r2SCAN+rVV10 gives W(NtBu)2(NMe2)2 adsorbed on Ge(100)-(2×1), with one H on each dimer atom (undissociated, 0.39 molecules/nm²) a shortest nonbonded distance from adsorbate H to surface Ge of 3.10 Å and a largest change in C-H bond length on adsorption of 0.011 Å.